[r²SCAN+rVV10] one Pd atom on free-standing monolayer 1H-MoS2 with a 21.8° tilt boundary of pentagons and heptagons, with S-S bonds (remark: not checked against measurements; a trap on the path costs more to leave; assumes that the spin changes freely; leaving the opening costs more): barrier to pass through the sheet from where it lands = 0.72 eV
[r²SCAN+rVV10 on rev-vdW-DF2 geometries] one Ir atom on a free-standing pristine TaS2 monolayer with the trigonal prismatic 1H structure (remark: not checked against measurements; a trap on the path costs more to leave; noisy, as this method makes the sheet falsely magnetic): barrier to pass through the sheet from where it lands = 2.44 eV
[rev-vdW-DF2 on r²SCAN+rVV10 geometries] one tungsten atom on free-standing monolayer 1H-WS2 with oxygen in place of one sulfur of the upper face (remark: not checked against measurements; a trap on the path costs more to leave; from below, a trap on the path costs more to leave; assumes that the spin changes freely): barrier to pass through the sheet from where it lands (from above) = 2.23 eV, barrier to pass through the sheet from where it lands (from below) = 1.65 eV
[RPBE on r²SCAN+rVV10 geometries] one zinc atom on free-standing monolayer 1H-MoS2 with oxygen in place of one sulfur of the upper face (remark: not checked against measurements): barrier to pass through the sheet from where it lands (from above) = 5.83 eV, barrier to pass through the sheet from where it lands (from below) = 5.90 eV
[r²SCAN+rVV10] single Ti atom on unsupported 1H-phase MoTe2 monolayer with one Mo atom removed (remark: not checked against measurements; the top is a crossing of two electronic states; a trap on the path costs more to leave; leaving the opening costs more): barrier to pass through the sheet from where it lands = 0.14 eV
[HSE06+rVV10 on r²SCAN+rVV10 geometries] lone nickel atom on a free-standing one-layer 1H-MoTe2 membrane with one vacant Te column (two Te atoms missing) (remark: not checked against measurements): barrier to pass through the sheet from where it lands = 0.47 eV
[HSE06+rVV10 on r²SCAN+rVV10 geometries] one Au atom on free-standing monolayer 1H-MoS2 with O in place of both S atoms of one column (remark: not checked against measurements): barrier to pass through the sheet from where it lands = 4.95 eV
[RPBE on r²SCAN+rVV10 geometries] Bi (single atom) / free-standing pristine 1L 1T-PtS2 (remark: not checked against measurements): barrier to pass through the sheet from where it lands = 2.40 eV
[rev-vdW-DF2 on r²SCAN+rVV10 geometries] single Mg atom on free-standing graphene with a three-atom vacancy (remark: not checked against measurements; leaving the opening costs more): barrier to pass through the sheet from where it lands = 0.38 eV
[r²SCAN+rVV10] one Sn atom on free-standing monolayer 1H-MoS2 with O in place of one S of the upper face (remark: not checked against measurements; assumes that the spin changes freely): barrier to pass through the sheet from where it lands (from above) = 5.94 eV, barrier to pass through the sheet from where it lands (from below) = 5.74 eV
[rev-vdW-DF2 on r²SCAN+rVV10 geometries] isolated Ag atom on suspended defect-free graphene, strained 4% biaxially in tension (remark: not checked against measurements): barrier to pass through the sheet from where it lands = 9.70 eV
[r²SCAN+rVV10] isolated Na atom on substrate-free 1T-PtS2 single layer with a cross-layer S vacancy pair on nearest-neighbour top and bottom sites (remark: not checked against measurements; the empty opening is metastable): barrier to pass through the sheet from where it lands = 2.54 eV